BEEF-vdW predicts that the (11-20) surface of CoNi (P-6m2) (slab thickness = 6.1 Å) has an electronic DOS in a window of about ±0.2 eV centered on the Fermi energy of 1.345 states/eV per atom, a spin polarisation near the Fermi level of -77.31 % and a maximum atom-resolved spin moment of 1.905 Bohr magnetons.

DFT (LDA) gives the (101) surface of CrRu5Si4 (P4/mmm) (slab thickness = 8.5 Å) (remark: not the ground state) an electronic DOS in a window of about ±0.2 eV centered on the Fermi energy of 0.731 states/eV per atom and a maximum atom-resolved spin moment of 2.135 Bohr magnetons.

HSE03 predicts that the (010) surface of Sc3As2S (Immm) (slab thickness = 10.7 Å) (remark: doubtful) has an electronic DOS in a window of about ±0.2 eV centered on the Fermi energy of 0.223 states/eV per atom.

r2SCAN+SOC gives the (010) surface of Ta5Rh (Cmmm) (slab thickness = 20.3 Å) an electronic DOS in a window of about ±0.2 eV centered on the Fermi energy of 0.821 states/eV per atom.

DFT-HSE06 gives the (010) surface of CoCu5Al4 (C2/m) (slab thickness = 7.9 Å) an electronic DOS in a window of about ±0.2 eV centered on the Fermi energy of 0.292 states/eV per atom and a maximum atom-resolved spin moment of 1.991 Bohr magnetons.

DFT-PBEsol gives the (100) surface of HfZrTa2Si2 (I4mm) (9.5 Å film) an electronic DOS in a window of about ±0.2 eV centered on the Fermi energy of 0.871 states/eV per atom.

PBEsol+SOC gives a sheet of TaMn2S6 (C2/m) (1 layer) an electronic DOS in a window of about ±0.2 eV centered on the Fermi energy of 0.394 states/eV per atom, a maximum atom-resolved spin moment of 2.585 Bohr magnetons and a largest single-atom μ_orb (magnitude) of 0.007 Bohr magnetons.

rVV10 gives a two-dimensional (2D) nanosheet of Hf2S3Te (C2/m) (4 layers thick) an electronic DOS in a window of about ±0.2 eV centered on the Fermi energy of 0.096 states/eV per atom.

WC predicts that the (0001) surface of Rh3Ga2Al2 (R-3m) (6.7 Å film) has an electronic DOS in a window of about ±0.2 eV centered on the Fermi energy of 0.513 states/eV per atom.

DFT-HSE06 gives the (11-20) surface of YZr3C2S2 (P3m1) (slab thickness = 6.9 Å) an electronic DOS in a window of about ±0.2 eV centered on the Fermi energy of 0.414 states/eV per atom.

vdW-DF3-opt2 gives the (100) surface of CaScSe2 (P4/nmm) (7.9 Å film) an electronic DOS in a window of about ±0.2 eV centered on the Fermi energy of 0.521 states/eV per atom.

r2SCAN+D3(BJ) gives the (111) surface of L12 TaRh3 (Pm-3m) (4.4 Å film) an electronic DOS in a window of about ±0.2 eV centered on the Fermi energy of 1.000 states/eV per atom.

DFT-PBEsol gives the (100) surface of Zr3Cu4Al2 (C2/m) (slab thickness = 8.7 Å) an electronic DOS in a window of about ±0.2 eV centered on the Fermi energy of 0.751 states/eV per atom.

DFT-HSE06 predicts that the (11-20) surface of GdCd2 (P6/mmm) (slab thickness = 7.4 Å) has an electronic DOS in a window of about ±0.2 eV centered on the Fermi energy of 0.686 states/eV per atom, a spin polarisation near the Fermi level of 20.51 % and a maximum atom-resolved spin moment of 7.660 Bohr magnetons.

DFT-PBEsol predicts that the (11-20) surface of Mo2CrRuN4 (P3m1) (4.2 Å film) has an electronic DOS in a window of about ±0.2 eV centered on the Fermi energy of 0.662 states/eV per atom.

DFT-HSE06 predicts that MgCdTe2 (C2/m) has an electronic DOS in a window of about ±0.2 eV centered on the Fermi energy of 0.100 states/eV per atom.